Simulation summary

[optB88-vdW] TiSn3S3Se5 (P3m1): hole mass (harmonic mean over directions) = 0.909 m_e
[r2SCAN] PbAs2Te4 (R-3m): hole mass (harmonic mean over directions) = 0.197 m_e
[r2SCAN] CsGeF3 (R3c): hole mass (harmonic mean over directions) = 1.407 m_e
[AM05] Ca2TiO4 (Pbam): hole mass (harmonic mean over directions) = 1.238 m_e
[r2SCAN] Ca3Mg2Cu2P4 (P-3m1): hole mass (harmonic mean over directions) = 0.223 m_e, shear modulus (Hill average) = 51.22 GPa, Young's modulus (Hill average) = 123.8 GPa, elastic constant C11 = 160.0 GPa, elastic constant C12 = 45.17 GPa
[AM05] Al2Si2S5O (Cm): hole mass (harmonic mean over directions) = 0.590 m_e
[r2SCAN] Rb2Cs2HgP2 (R-3m): hole mass (harmonic mean over directions) = 2.263 m_e
[AM05] ScZn2SbS6 (R3): hole mass (harmonic mean over directions) = 0.825 m_e
[LDA] Mg2SiGeSb4 (I-4): hole mass (harmonic mean over directions) = 0.114 m_e, shear modulus (Hill average) = 19.03 GPa, Young's modulus (Hill average) = 50.39 GPa, highest zone-centre vibration of the computed cell = 337.0 cm⁻¹, energy of mixing from MgGeSb2 and MgSiSb2 in the I-42d structure = -0.414 meV/atom, Poisson's ratio (Hill average) = 0.324
[HLE16] LiAu2BiCl6 (R-3) (remark: doubtful): hole mass (harmonic mean over directions) = 2.970 m_e
[r2SCAN] strontium metaniobate (SrNb2O6) (P-31m) (remark: doubtful): hole mass (harmonic mean over directions) = 3.641 m_e
[r2SCAN] RbIn2TlSe4 (P-6m2): hole mass (harmonic mean over directions) = 0.790 m_e
[mBEEF] KSnSb (R3m): hole mass (harmonic mean over directions) = 0.366 m_e
[rVV10] CaTlSeCl (R3m): hole mass (harmonic mean over directions) = 0.637 m_e
[PBEsol] MgCd2HgSe4 (Pmm2) (remark: doubtful): hole mass (harmonic mean over directions) = 0.158 m_e
[MS-PBEl] CsCuS (Cmcm) (remark: doubtful): hole mass (harmonic mean over directions) = 0.986 m_e
[r2SCAN] In5Al2As4P3 (R3m): hole mass (harmonic mean over directions) = 0.182 m_e
[PBEsol] Na3SrCa2AsSb2 (Amm2): hole mass (harmonic mean over directions) = 0.247 m_e, shear modulus (Hill average) = 25.22 GPa, Young's modulus (Hill average) = 61.04 GPa, highest zone-centre vibration of the computed cell = 221.8 cm⁻¹, energy of mixing from Na3Sr3AsSb2 and Na3Ca3AsSb2 in the P-62m structure = 1.465 meV/atom, Poisson's ratio (Hill average) = 0.210
[LDA] Sr2OsO6 (P-3): hole mass (harmonic mean over directions) = 1.642 m_e
[HISS] Mg3ZnGe4As8 (P1): hole mass (harmonic mean over directions) = 0.240 m_e, energy of mixing from ZnGeAs2 and MgGeAs2 in the Pna21 structure = 6.364 meV/atom
[PBEsol] CaAgI2Br (C2): hole mass (harmonic mean over directions) = 1.190 m_e, shear modulus (Hill average) = 8.54 GPa, Young's modulus (Hill average) = 23.11 GPa, Poisson's ratio (Hill average) = 0.353, longitudinal speed of sound in a polycrystal = 2.751 km/s
[mBJ] CdHgZnTe3 (P3m1): hole mass (harmonic mean over directions) = 0.222 m_e
[HSE06] CuHg2GaS4 (I-4): hole mass (harmonic mean over directions) = 0.293 m_e
[PBEsol] Ba3Ca3BiSb2H3 (R32): hole mass (harmonic mean over directions) = 0.751 m_e, shear modulus (Hill average) = 16.96 GPa, Young's modulus (Hill average) = 43.80 GPa, highest zone-centre vibration of the computed cell = 851.6 cm⁻¹, energy of mixing from BaCaBiH and BaCaSbH in the P-6m2 structure = 0.523 meV/atom, Poisson's ratio (Hill average) = 0.292
[WC] LiYS2 (P-3m1): hole mass (harmonic mean over directions) = 0.532 m_e
[r2SCAN+D3(BJ)-ATM] Bi3AsS3Te3 (Pm): hole mass (harmonic mean over directions) = 0.255 m_e
[r2SCAN+rVV10] CaTlSCl (R3m): hole mass (harmonic mean over directions) = 0.704 m_e
[TASK] Pb3SnTe4 (R-3m) (remark: doubtful): hole mass (harmonic mean over directions) = 0.137 m_e
[PBEsol+D3(BJ)] BeCu2SnSe3S (P1) (remark: doubtful: the gap is so narrow that the bands may be inverted): hole mass (harmonic mean over directions) = 0.209 m_e
[r2SCAN+D3(BJ)] GaAl4N5 (I-4) (remark: doubtful): hole mass (harmonic mean over directions) = 0.643 m_e
[r2SCAN+D3(BJ)] In3Al2As5 (Imm2): hole mass (harmonic mean over directions) = 0.164 m_e
[LDA] Ag2Sc4BiAsSe4 (C222) (remark: doubtful): hole mass (harmonic mean over directions) = 3.388 m_e